{"formula": "PbF₂", "sg": "P4/nmm, tetragonal", "case": "compare: structure", "xc": "PBEsol against the same structure", "energy in PBEsol above the lower structure in its try's report [meV per atom]": 42}